First-principles data

Calculations on Ge replacing Si (site 1 of 4) in NbZrTi2Si4 (niobium zirconium titanium silicide) in Pm (6.25% Ge doping) with DFT-PBEsol yield a density of states within about 0.4 eV of the Fermi level of 0.438 states/eV per atom.

Calculations on Mg replacing Al in chalcopyrite CuAlTe2 (substitution level 1/8) with DFT-PBEsol yield a lattice constant a of 5.988 Å, a lattice constant c of 12.07 Å, a mean distance from the doped site to its 4 nearest neighbours of 2.746 Å and a change in volume per atom of 0.701 %.

With DFT-PBE, we obtain for InGaAlSb2As in Pm (remark: doubtful: it includes the strain energy of another functional's geometry) a formation energy of -0.17 eV/atom.

Calculations on the (11-20) surface of GaAl2P3 in P3m1 (7.7 Å film) with DFT-PBEsol yield an electron affinity of 4.40 eV.

Calculations on the (100) surface of CeNi2GaAs in I4mm (6.1 Å film) with DFT (r2SCAN) yield a computed band gap of 0.00 eV.

With PET-MAD-S 1.6 (machine-learned potential), we obtain for KNaGeF6 in F-43m a volume of 14.7 Å³/atom.

With PET-OMat-S (machine-learned potential), we obtain for a neutral Te vacancy (site 3 of 4) in BiSb3Se2Te4 in Cm (30-atom cell, chemical potentials of the pure elements) (remark: doubtful: it includes the strain energy of another functional's geometry) a formation energy of 1.16 eV.

Calculations on the intermetallic TiWNi4(100) surface in C2/m (11.7-Å-thick slab) with WC (remark: doubtful: it includes the strain energy of another functional's geometry) yield a surface energy of 3.20 J/m2.

With HSE06@PBE, we obtain for a (100) film of Ga2O3 (about 12 Å thick) an electron affinity of 4.42 eV.

With SevenNet-l3i5 (machine-learned potential), we obtain for a free-standing 2D crystal of WMoTeS3 an energy of mixing from WMoTe4 and WMoS4 as such sheets of 45.62 meV/atom.

Calculations on the SiGe3(11-20) surface in P3m1 (slab thickness 4.0 Å, H-passivated) with DFT-PBEsol yield a surface energy relative to the bulk and H2 molecules of 0.181 J/m².

Calculations on tetragonal SnF2 with hybrid DFT (HSE06) yield a computed band gap of 4.17 eV.

With DFT (r2SCAN), we obtain for Li substituting for Zn in ScZnAlO4 in R3m (under -3% of biaxial strain in the (0001) plane (on the ordered crystal's own axes), 1 in 4) a substitution energy of 0.94 eV.

Calculations on the Pt2Mo-type VNi2(001) surface in Immm (7.5-Å-thick slab) with DFT-PBEsol yield a surface energy of 3.05 J/m2.

Calculations on the (110) face of ZrTiSi4 (zirconium titanium silicide) in F222 (8.5-Å-thick slab) with DFT (r2SCAN) yield a density of states within about 0.2 eV of the Fermi level of 0.553 states/eV per atom.

Calculations on Pd replacing Rh in Li4RhH4 (lithium rhodium hydride) in I4/m (substitution level 1/4) with DFT-PBE (remark: doubtful: it includes the strain energy of another functional's geometry) yield a substitution energy of 0.38 eV.

With DFT-PBE, we obtain for the intermetallic Ag2CuAl2(001) surface in Immm (20.4-Å-thick slab) a surface energy of 1.20 J/m2.

With Stillinger-Weber (force field), we obtain for the Zn2SSe(11-20) surface in P3m1 (9.9-Å-thick slab) a surface energy of 1.04 J/m2.

With r2SCAN+rVV10, we obtain for the MnP-type NiSi(110) surface in Pnma (8.4-Å-thick slab) a surface energy of 2.35 J/m2.

Calculations on Bi3SbTe6 in Pm with SevenNet-0+D3(BJ) (machine-learned potential) yield a volume of 33.0 Å³/atom.

Calculations on the NbCo2SbS2(100) surface in Pmn2_1 (5.4-Å-thick slab) with DFT-PBEsol yield an ionization potential of 4.52 eV.

Calculations on the (010) surface of TaW in P2/m (11.3 Å film) with DFT (r2SCAN) yield a mean distance to the nearest neighbour of 2.717 Å, a distance between the film's outermost nuclei of 9.143 Å and a shortest distance between two atoms of 2.673 Å.

Calculations on the TaAsP(110) surface in C2/m (12.3-Å-thick slab) with DFT (r2SCAN) yield a surface energy of 1.48 J/m2.

With PET-OMat-S (machine-learned potential), we obtain for PbSi2C3 in Imm2 a volume of 12.7 Å³/atom.